DFT results

m-ZrO2(-111) (clean), reaction ZnEt* → Zn* + Et* (further dissociation; following ZnEt2 → ZnEt* + Et*; the grafted Zn is bonded to one O of the surface), 1.33 nm² cell by r²SCAN+rVV10 → new C-Zr bond length in the product 2.39 Å, new Zn-O bond length in the product 1.88 Å